crystal & symmetry & system & theory & remark & result \\
\hline
MgO & Fm-3m & vacancy of Mg next to a vacancy of Mg, charge -2, spin 1, about D2h symmetry, nucleus: Mg with 6 O at 2.01 to 2.16 Å, 2.04 Å from the atom with the most spin, mean of 4 alike & DD-PBE0 on HSE06 geometries & the isotropic part lacks core polarization & ²⁵Mg isotropic hyperfine coupling constant 1.38 MHz; dipolar hyperfine constant b(²⁵Mg) with A∥ = a + 2b -0.40 MHz \\
the gas-phase dissociative ionization e⁻ + TiHF → TiF + H⁺ + 2 e⁻ & - & - & PBE0-D3(BJ)//ωB97X-D3(BJ) & not checked against measurements & thermodynamic energy threshold E$_{thr}$ at 0 K 16.30 eV \\
wz-GaN with a cation-site B concentration of 16.7% & - & zero stress, single Ga$_{40}$B$_8$N$_{48}$ SQS, homogeneous polarization switching via the nonpolar h-BN-like phase & PBEsol & - & switched charge density along c divided by two (P$_s$) 142.1 μC/cm2 \\
aqueous oxidation of the Si-H bond of Si(SiH3)(CH3)(OH)-H (a cluster model of silicon with carbon) by peracetic acid & - & multistep oxidation in 1 M etchant with 3 extra explicit solvent waters & ωB97M-V/SMD//B3LYP-D4 & this method missed its lab check; a lower path may exist & in vacuo electronic energy contribution to the free energy of activation at 25 °C 57.7 kJ mol⁻¹; continuum solvation contribution to ΔG‡ at 25 °C 2.9 kJ mol⁻¹; zero-point energy contribution to the Gibbs free energy of activation at 25 °C 2.8 kJ mol⁻¹; thermal enthalpy term in the activation free energy at 25 °C -2.8 kJ mol⁻¹; −TΔS contribution to ΔG‡ at 25 °C 58.8 kJ mol⁻¹ \\
InGaZnO$_4$ (amorphous, quench rate = 3 K/ps) & - & O atom (bonded to 3 In and 1 Ga; 2.80 Å from the defect) at an O vacancy holding one H (charge +1; as H on metal; the missing O was bonded to 3 In and 1 Zn; nearest metals Zn at 2.0 Å, In at 2.0 Å, In at 2.7 Å, In at 3.1 Å and Ga at 3.3 Å) & HSE06 on r²SCAN geometries & such values missed their lab check; a learned potential made the glass & ¹⁷O quadrupolar coupling constant C_Q -4.03 MHz \\
amorphous In$_2$O$_3$ (a-In$_2$O$_3$) & - & In atom (bonded to 5 O at 2.06 to 2.25 Å), sample 3, generated by quenching, no defect introduced & r2SCAN & such values missed their lab check, which had only other elements; a learned potential made the glass & ¹¹⁵In nuclear quadrupole coupling constant (C_Q) 299 MHz; η$_Q$ 0.80 \\
saddle point for the gas-phase WF$_6$ + AlH$_3$ → WHF$_5$ + AlH$_2$F ligand-exchange reaction & - & step 2 of the 2-step singlet mechanism & ωB97X-D3(BJ) & - & magnitude of ν$_{imag}$ 188 1/cm; W···Al separation in the additional bonding contact between the reactants 3.02 angstrom; Mayer bond order of the additional W–Al bond between the two reactants 0.13; F···Al separation in the additional bonding contact between the reactants 2.44 angstrom; Mayer bond order of the additional F–Al bond between the two reactants 0.13; Hirshfeld charge of the first reactant fragment -0.14 e \\
gaseous Si(O)Me2 & - & name: dimethyloxosilicon & r²SCAN-D4//ωB97X-D3(BJ) & not checked against measurements & vertical IE 9.59 eV; AIE 9.26 eV; adiabatic EA 0.48 eV; first VDE of the corresponding monoanion 1.33 eV \\
InGaZnO4 (R3m) with Ge on 25% of the Zn sites (3.1×10²¹ cm⁻³) & - & crystal with Ga and Zn in separate layers, periodic array of neutral dopants, at the undoped r2SCAN lattice, no spin-orbit coupling & r2SCAN & not checked against measurements & host-core-aligned shift of the conduction band minimum (CBM) with doping -0.411 eV; Bloch spectral weight of the CB edge 93 %; Ge share of the CB edge 5.1 % \\
Al adatom on Al-terminated L12 Al3Lu(110) & - & unreconstructed surface, lowest-energy termination & RPBE + transition-state theory with r²SCAN vibrations & the same calculation in r2SCAN missed its lab check on pure metals' adatoms; this ideal face wouldn't be stable in equilibrium & log10 of the defect diffusion coefficient along [001] in cm²/s at 300 °C -9.1 \\
dissociation of adsorbed SiHCl$_2$ into SiHCl* and Cl* on Si-terminated Mo$_3$Si(110) & - & - & r²SCAN+rVV10//rev-vdW-DF2 & the same calculation in rev-vdW-DF2 missed its lab check & forward barrier E$_a$,fwd, referenced to the adsorbed reactant 0.18 eV \\
amorphous Al2O3 with 7.2 F per nm² & - & Cl atom (bonded to B, and to Al of the surface; Cl-B 2.08 Å, Cl-surface Al 2.25 Å) of intact adsorbed BCl3, coverage 0.90 per nm² & HSE06 ΔSCF on r²SCAN+rVV10 geometries & its lab check passed, but had no case like this; one small patch, and a learned potential made the glass; the surface is metastable, as it has a lower form; partly dissociated, with a bond stretched by over 18%; at best metastable, as a reacted form is lower; a bond of the surface opens & binding energy E$_b$ of the chlorine 2p3/2 level with respect to the vacuum level of the surface without adsorbates (calibrated to one measured line) 206.21 eV \\